HSE06 run on SrAuP [P-6m2], (11-20) surface, 6.4 Å film (remark: doubtful) finished: EA = 3.50 eV
PBEsol run on Ga₄TeSeS₂, substitutional Sb on the Se site in a sheet, 1 of 4 replaced (remark: doubtful) finished: EA = 5.24 eV
PBEsol run on La2CoSi [R3m], (11-20) surface, 8.1 Å film finished: EA = 2.53 eV
PBEsol run on Hg₃MgTe₄(112̄0) [R3m, no. 160], film thickness 6.9 Å finished: EA = 4.01 eV
PBEsol run on SnCu₂MgSe₄(110) [Pmn2₁, no. 31], film thickness 10.6 Å finished: EA = 4.29 eV
r2SCAN run on MoV₂O₆(100) [P4₂/mnm, no. 136], film thickness 4.7 Å finished: EA = 5.40 eV
HSE06+D3 run on InSbS [C2/m, no. 12], 2D form, layer count 1 finished: EA = 3.22 eV
rev-vdW-DF2 run on ZrTi2Sn2Se10 [C2/m], sheet, 1 layer finished: EA = 5.58 eV
HSE06 run on TiZrMgO₅(001) [C2/m, no. 12], film thickness 10.2 Å finished: EA = 3.12 eV
LDA run on Ga3Al2NP4, (010) film, about 8 Å thick (on the ordered crystal's own axes) finished: EA = 4.27 eV
r2SCAN run on SnGeSeTe(010) [R3m, no. 160], film thickness 6.3 Å finished: EA = 4.15 eV
HSE06 run on antiperovskite Sr₃GeO(100) [Pnma, no. 62], film thickness 7.1 Å finished: EA = 1.72 eV
vdW-DF2 run on ReMoS₄ [Cm, no. 8], 2D form, layer count 1 finished: EA = 4.71 eV
HISS+SOC run on TlBaSb(101̄0) [P6₃mc, no. 186], film thickness 12.6 Å finished: EA = 2.85 eV
r2SCAN run on anatase-type zirconia(110), film thickness 7.1 Å finished: EA = 2.36 eV [measured: ZrO2 (phase not stated): electron affinity 2.5 eV]
MS2 run on Bi₂O₂ClBr, 2D form, biaxial strain ε_∥ = -2% finished: EA = 4.37 eV
PBEsol run on TcSrO₃(110) [C2/m, no. 12], film thickness 10.4 Å finished: EA = 3.19 eV
vdW-DF3-opt2 run on HfSe3, sheet finished: EA = 4.94 eV
r2SCAN run on Mn₂PbCl₆(112̄0) [P3̄1m, no. 162], film thickness 9.7 Å finished: EA = 3.69 eV
PBEsol run on LaLi₃As₂(101̄0) [P3̄m1, no. 164], film thickness 11.2 Å finished: EA = 3.62 eV
r2SCAN run on SrMnF6 [R-3m], (11-20) surface, 10.7 Å film finished: EA = 6.02 eV
rMGGAC run on AgIBr2 [C2/m], (100) surface, 11.0 Å film finished: EA = 4.82 eV
TM run on RbNaTlBi [R3m], (11-20) surface, 5.3 Å film finished: EA = 1.77 eV
HSE06+D3 run on Mo₂SSe₂Te [Cm, no. 8], 2D form, 2 layers thick (remark: doubtful) finished: EA = 3.91 eV
HSE06 run on MnBiSe₃(010) [P2₁/m, no. 11], film thickness 3.6 Å (remark: doubtful) finished: EA = 5.02 eV
HSE06 run on Ca2MgSbBi [Cmc21], (010) surface, 8.7 Å film finished: EA = 2.52 eV
PBEsol run on SnNa₄Se₄(001) [P4̄2₁c, no. 114], film thickness 7.3 Å finished: EA = 3.93 eV
PBEsol run on platinum disulfide (PtS₂) [Fd3̄m, no. 227], (001)-oriented surface, film thickness 10.0 Å finished: EA = 5.26 eV
HSE06 run on BaV2CoO8 [P-3], (10-10) surface, 13.4 Å film (remark: doubtful: this k-mesh is coarse for a metal) finished: EA = 5.93 eV
HSE06 run on InSiTe3, sheet finished: EA = 4.18 eV
HSE06 run on RuW₂Se₄(001) [P1̄, no. 2], film thickness 13.4 Å finished: EA = 4.42 eV
HSE06 run on Ag₂KSbSe₄(100) [I4̄2m, no. 121], film thickness 10.5 Å finished: EA = 3.90 eV